crystal; system; theory; remark; result
antipolar orthorhombic (Pbca) HfO2 with Y on 12.5% of the cation sites, Ti on 6.25% of the cation sites and compensating vacancies on 3.12% of the O sites; stress-free, one quasi-random Hf26Y4Ti2O62 cell; r2SCAN+rVV10; -; "mean Bader charge on Y atoms 2.25 e; mean Bader charge on Hf atoms 2.72 e; mean Bader charge on Ti atoms 2.30 e; mean Bader charge on O atoms -1.36 e"
HfO2:Y (12.5 cat%) in the monoclinic P21/c phase with compensating V_O on 3.12% of sites; clamped to the polar phase's (001) plane at -2% biaxial strain, in its own lowest orientation, one quasi-random Hf28Y4O62 cell; r2SCAN+rVV10; -; "mean Bader charge on Y atoms 2.23 e; mean Bader charge on Hf atoms 2.71 e; mean Bader charge on O atoms -1.37 e"
tetragonal (P42/nmc) phase of Hf0.5Zr0.5O2 with cation-site Y on 12.5% of cation sites and anion-site F on 6.25% of anion sites; stress-free, one quasi-random Hf14Zr14Y4O60F4 cell; r2SCAN+rVV10; the tetragonal cell is distorted, and is tetragonal only on average; "mean Bader charge on Y atoms 2.26 e; mean Bader charge on Hf atoms 2.73 e; mean Bader charge on Zr atoms 2.70 e; mean Bader charge on O atoms -1.37 e; mean Bader charge on F atoms -0.81 e"
ZrO2:Y,Cl (Pbcn, Y cation fraction 6.25%, Cl anion fraction 3.12%); stress-free, one quasi-random Zr30Y2O62Cl2 cell; r2SCAN+rVV10; -; "mean Bader charge on Y atoms 2.24 e; mean Bader charge on Zr atoms 2.69 e; mean Bader charge on O atoms -1.35 e; mean Bader charge on Cl atoms -0.71 e"